DFT results

Crystal; Symmetry; Theory; Computed band gap indirectness (E_dir − Eg) from the optimally tuned hybrid [eV]
BiSeBr; P3m1; an optimally tuned hybrid (PBE-based, with a spin-orbit correction); 0.03
CuCsO; Cmcm, no. 63; an optimally tuned hybrid (PBE-based, with a spin-orbit correction); 0.02